Calculated properties

formula, space group, case, theory, remark, result
gadolinium cobalt carbide GdCoC, P42/mmc, "Y(Gd) defect, doped with 12.5% yttrium", DFT-PBEsol, -, "near-Fermi-level density of states (DOS, window half-width ≈ 0.4 eV) 0.741 states/eV per atom; spin polarisation in the vicinity of the Fermi level 18.21 %; cell spin magnetic moment 47.48 μB; largest local magnetic moment (spin contribution) 6.912 μB"
matlockite-type BaFI, -, "O(F) defect, on 1 of 8 sublattice sites", HSEsol, -, theoretical largest energy gap near the Fermi level 3.350 eV; theoretical energy gap between occupied and unoccupied states 1.392 eV; cell spin magnetic moment 1 μB; largest local magnetic moment (spin contribution) 0.682 μB
W3MoS6Te2, P-6m2, "neutral Te-on-W antisite (next to 6 S), 36-atom cell", rev-vdW-DF2, -, mean outward relaxation of the nearest neighbours around the defect 0.191 Å; largest displacement of a host atom 0.207 Å
Ga6PAs5, R3, -, TASK, -, theoretical largest energy gap near the Fermi level 1.683 eV; theoretical energy gap between occupied and unoccupied states 1.683 eV
indium aluminum carbide InAl2C, P63/mmc, "(10-10) face, 10.8 Å slab", DFT-HSE06, -, "near-Fermi-level density of states (DOS, window half-width ≈ 0.2 eV) 0.238 states/eV per atom"
zinc molybdenum fluoride ZnMoF6, C2/m, "two-dimensional structure, number of layers: 1", rVV10, -, electron affinity χ 6.14 eV
Sc-Zr-Pt-Pd compound ScZrPtPd, F-43m, "(110) face, 4.6 Å slab", DFT-HSE06, -, theoretical bandgap 0.00 eV
GeP, -, two-dimensional structure, DFT (LDA), -, electron affinity χ 4.72 eV
half-Heusler ZrPdGe, F-43m, -, mTASK, -, theoretical bandgap 0.91 eV
Mg-Ag-Zn compound Mg5Ag5Zn2, C2/m, "Sn(Zn) defect, on 1 of 6 sublattice sites", DFT-r2SCAN, -, "near-Fermi-level density of states (DOS, window half-width ≈ 0.4 eV) 0.284 states/eV per atom"
CaMgAgGa, F-43m, "(110) surface, 12.2 Å film", DFT (LDA), -, work function φ 3.58 eV
barium rhenium fluoride BaReF6, R-3m, "(11-20) face, 11.2 Å slab", HISS, -, magnetic moment 0.38 μB per atom
Zr-In-Pb compound Zr5InPb3, P63/mcm, "Sn(In) defect, on 1 of 4 sublattice sites", r2SCAN+SOC, doubtful: it includes the strain energy of another functional's geometry, energy of substitution -0.46 eV
Y-Ru-In compound Y5RuIn4, P4/mmm, "neutral V(In) defect (12-fold site), relative to the pure elements, supercell of 40 atoms", MACE-MPA-0 (machine-learned potential), -, energy of formation 1.68 eV
Cd2SnGeP4, I-4, "Pb(Sn) defect, on 1 of 4 sublattice sites", DFT-PBEsol, -, theoretical largest energy gap near the Fermi level 0.454 eV; theoretical energy gap between occupied and unoccupied states 0.454 eV
YHBrI, P-6m2, "Hf(Y) defect (site 2 of 2), on 1 of 8 sublattice sites", rev-vdW-DF2, -, energy of substitution 3.03 eV